First-principles data

When bulk ZnSe (wurtzite, P63mc) is measured, the band gap is 2.8 eV (0 K, direct). At the HSE06@PBE level, the (10-10) surface of wurtzite ZnSe (P63mc) (14.0 Å film) shows a calculated lowest direct band-gap energy E<sub>dir</sub> of 2.602 eV. According to LAK, a neutral missing Te atom (VTe) (site 3 of 4) in ordered Sn<sub>0.25</sub>Ge<sub>0.75</sub>Te (Cm) (32-atom supercell) has a calculated energy gap between occupied and unoccupied states of 0.000 eV. At the DFT-PBEsol level, Ni<sub>2</sub>Au<sub>3</sub>Al<sub>3</sub> (P4mm) shows a density of states within about 0.2 eV of the Fermi energy of 0.379 states/eV per atom. When TaC (phase not stated) is measured, the mean surface energy is 1.29 J/m² (1373 K). At the MACE-MPA-0 (machine-learned potential) level, the (110) surface plane of cubic TaC (11.1 Å thick film) shows a surface energy of 2.6 J m⁻². According to DFT-PBEsol, Ge5Si2C5 (Pm) has a mean atomic volume of 13 Å^3/atom. At the DFT-PBEsol level, a neutral missing W atom (VW) in MgW (Cmmm) ((001) biaxial strain ε = -1.5%, 36-atom cell, Mg-rich limit) shows a defect formation energy of 2.8 eV. According to DFT-PBE, In<sub>2</sub>Ga<sub>4</sub>PSb<sub>5</sub> (Pm) has a density of states within about 0.4 eV of the Fermi energy of 0.083 states/eV per atom. When Al0.5In0.5N (alloy, wurtzite, P63mc) is measured, the optical gap is 2.56 eV (film, sputtered on sapphire, degenerate n-type 10^20-10^21 cm-3, Burstein-Moss shifted). According to hybrid DFT (HSE06), the (110) surface of InAlN2 (I-42d) (9.9 Å film) has a calculated lowest direct band-gap energy E<sub>dir</sub> of 2.443 eV. According to DFT-PBEsol, the (100) surface plane of t-ZrO<sub>2</sub> (10.8 Å thick film) has a VBM depth below vacuum of 5.8 eV. In experiments on GaSe (phase not stated), the ionisation energy is 5.4 eV. At the HSE06@PBE level, a 2D form of GaSe (C2/m) (N = 3 layers) shows a VBM depth below vacuum of 5.4 eV. At the DFT-PBEsol level, the (110) surface of L10 PdAu (P4/mmm) (8.0 Å film) shows a vacuum work function of 5.4 eV. According to DFT-PBEsol, the (100) surface plane of Ag<sub>2</sub>CuSn (Pmn2<sub>1</sub>) (9.2 Å thick film) has a surface energy of 0.8 J m⁻². At the PET-OMAD-S (machine-learned potential) level, TaNb<sub>2</sub>C<sub>3</sub> (Immm) shows a formation energy per atom of -0.7 eV atom⁻¹. According to DFT (r2SCAN), Pt substituting for Ni (next to 4 Ni and 8 Ru) in Ru3CoNi4 (P2/m) (1 in 16) has a density of states within about 0.4 eV of the Fermi energy of 1.143 states/eV per atom, a spin polarisation near the Fermi level of -19.86 %, a net magnetic moment of the simulation cell (spin only) of 21.37 Bohr magnetons and a maximum atom-resolved spin moment of 2.116 Bohr magnetons. At the r2SCAN+D3(BJ) level, a sheet of tolbachite (CuCl2) (C2/m) (4 layers) shows a net magnetization of 0.3 μB per atom. According to DFT-PBE, neutral Si on the Ir site (SiIr) (site 2 of 2) in ZrTaIr<sub>2</sub>Si<sub>2</sub> (Pmn2<sub>1</sub>) (relative to the pure elements, supercell of 24 atoms) (remark: doubtful: it includes the strain energy of another functional's geometry) has a defect formation energy of 2.0 eV.